Calculated properties

We ran r2SCAN+D3(BJ) on niobium tungsten molybdenum sulfide (Nb2WMoS8) [P3m1, No. 156] (+3% equibiaxial strain in (0001), other strain components zero) (remark: doubtful) and found that its density of states within about 0.4 eV of the Fermi level is 0.357 states/eV per atom.
When tungsten molybdenum boride (WMoB4) [R-3m, No. 166] ((10-10) plane strained biaxially by +1.5%) is calculated with DFT (PBEsol), the density of states within about 0.4 eV of the Fermi level is 0.293 states/eV per atom, the energy relative to the unstrained cell is 8.902 meV/atom and the mean in-plane stress, positive in tension is 10.77 GPa.
We ran DFT (PBE) on molybdenum chromium antimonide (MoCrSb4) [P2, No. 3] ((010) plane strained biaxially by -3%) (remark: doubtful) and found that its density of states within about 0.4 eV of the Fermi level is 0.631 states/eV per atom and its energy relative to the unstrained cell is 25.64 meV/atom.
When NbZrWN3 [I4mm] is calculated with r2SCAN meta-GGA, the density of states within about 0.4 eV of the Fermi level is 0.467 states/eV per atom.
When As4Ga3AlN8 [P3m1, No. 156] is calculated with DFT (PBEsol), the density of states within about 0.4 eV of the Fermi level is 0.248 states/eV per atom.
When Ru5GeSi2 [P2/m, No. 10] (-3% equibiaxial strain in (100), other strain components zero) is calculated with DFT (PBE) (remark: doubtful: the average over energy may be far from the value at the Fermi level itself, and can even change the other way), the density of states within about 0.4 eV of the Fermi level is 0.700 states/eV per atom.
We ran PBE+D3(BJ) on TaWS2Se2 [Pm, No. 6] and found that its density of states within about 0.4 eV of the Fermi level is 0.348 states/eV per atom.
We ran DFT (PBE) on TaSiCSn [P3m1, No. 156] and found that its density of states within about 0.4 eV of the Fermi level is 0.707 states/eV per atom.
We ran DFT (PBE) on β-Ag2Te [P21/c] (+4.5% shear strain between [010] and [100]) (remark: doubtful) and found that its density of states within about 0.4 eV of the Fermi level is 0.080 states/eV per atom.
When Cu3Se2Te [P3m1, No. 156] ((0001) plane strained biaxially by +1%) is calculated with RPBE, the density of states within about 0.4 eV of the Fermi level is 0.354 states/eV per atom.
When the Ta-Mo compound TaMo [Cmmm, No. 65] is calculated with r2SCAN meta-GGA, the density of states within about 0.4 eV of the Fermi level is 0.746 states/eV per atom.
When tungsten titanium oxide (WTi3O8) [P2/m, No. 10] (pressurized to 7.5 GPa) is calculated with TPSS, the density of states within about 0.4 eV of the Fermi level is 0.377 states/eV per atom.
When magnesium palladium telluride (MgPdTe4) [P2_1/c, No. 14] (+1% equibiaxial strain in (010), other strain components zero) is calculated with DFT (PBE), the density of states within about 0.4 eV of the Fermi level is 0.464 states/eV per atom, the energy relative to the unstrained cell is 1.831 meV/atom and the mean in-plane stress, positive in tension is 0.972 GPa.
When titanium vanadium niobium oxide (TiV2NbO8) [Cmmm, No. 65] (uniaxial ε_[100] = -1.5%, ε⊥ = 0) is calculated with DFT (PBE), the density of states within about 0.4 eV of the Fermi level is 0.450 states/eV per atom, the spin polarisation near the Fermi level is 91.75 %, the largest spin moment on one atom is 1.349 μB, the energy relative to the unstrained cell is 3.908 meV/atom and the uniaxial stress, positive in tension is -7.443 GPa.
We ran r2SCAN meta-GGA on rubidium zirconium iron arsenide (RbZrFeAs2) [I-4m2, No. 119] (FM) and found that its density of states within about 0.4 eV of the Fermi level is 0.353 states/eV per atom, its spin polarisation near the Fermi level is -96.09 % and its largest spin moment on one atom is 3.069 μB.
We ran DFT (PBEsol) on MnOTe [Imm2, No. 44] ((001) plane strained biaxially by -2%) and found that its density of states within about 0.4 eV of the Fermi level is 0.468 states/eV per atom, its largest spin moment on one atom is 2.806 μB, its energy relative to the unstrained cell is 4.757 meV/atom and its mean in-plane stress, positive in tension is -2.023 GPa.
When the Nb-Mo-Co compound Nb3Mo3Co7 [R3m, No. 160] (uniaxial [0001] strain of +2%) is calculated with DFT (PBE), the density of states within about 0.4 eV of the Fermi level is 1.308 states/eV per atom, the energy relative to the unstrained cell is 6.038 meV/atom and the uniaxial stress, positive in tension is 7.195 GPa.
When Co6ZrSiGe5 [P-6m2, No. 187] (uniaxial [1-100] strain of +1.5%) is calculated with DFT (PBE), the density of states within about 0.4 eV of the Fermi level is 0.711 states/eV per atom.
When Nb7Co6 mu phase is calculated with r2SCAN meta-GGA, the density of states within about 0.4 eV of the Fermi level is 1.027 states/eV per atom.
We ran DFT (PBE) on scandium nickel silicide (Sc3NiSi3) [C2/m, No. 12] ((001) plane strained biaxially by -4.5%) and found that its density of states within about 0.4 eV of the Fermi level is 0.597 states/eV per atom.
When In6AlN3Sb4 [Cm, No. 8] (pressurized to 0.5 GPa) is calculated with DFT (PBEsol), the density of states within about 0.4 eV of the Fermi level is 0.251 states/eV per atom.
When hafnium zirconium tantalum nitride (HfZrTaN3) [P3m1, No. 156] is calculated with r2SCAN meta-GGA, the density of states within about 0.4 eV of the Fermi level is 0.347 states/eV per atom.
When Ti8Al2C3N3 [P-3m1, No. 164] is calculated with DFT (PBE) (remark: doubtful: the average over energy may be far from the value at the Fermi level itself, and can even change the other way), the density of states within about 0.4 eV of the Fermi level is 0.446 states/eV per atom.
When the Be-Ni compound Be12Ni [I4/mmm, No. 139] is calculated with r2SCAN meta-GGA (remark: doubtful: the average over energy may be far from the value at the Fermi level itself, and can even change the other way), the density of states within about 0.4 eV of the Fermi level is 0.167 states/eV per atom.